DFT results

O elimination from adsorbed MoOBr to adsorbed MoBr on Si-terminated Mo3Si(110) already carrying 8.9 O/nm², 1.35 nm² cell by RPBE//rev-vdW-DF2 (remark: the surface itself rearranges; the layer rearranges into a lower form than its reference; the layer has a lower arrangement that the search missed; the layer rearranges into a higher form than its reference, and a lower one may exist) -> reverse activation barrier from the separately adsorbed products 0.87 eV